{"compound": "freestanding ZrO2 membrane with (100) faces and 6 cation layers, derived from the antipolar orthorhombic Pbca polymorph", "system": "indexed with a = 10.1 Å, b = 5.3 Å, c = 5.1 Å, clean slab biaxially strained by -1.5%", "method": "r²SCAN+rVV10", "remark": "not checked against measurements; it may have no barrier to the lower form; only metastable", "diagonal component of the surface stress tensor along the 5.01 Å cell edge (tension positive) [N/m]": -1.59, "τ⊥ (surface stress normal to the 5.01 Å cell edge, tension positive) [N/m]": 1.49, "shear surface stress along the 5.01 Å cell edge (absolute value) [N/m]": 0.01}